First-principles data

1. SnGeTe2 [Pmn21]: rev-vdW-DF2 average volume per atom 30 Å³ per atom
2. CsKMgTe₂ [#115]: PET-OMAD-S (machine-learned potential) average volume per atom 41 Å³ per atom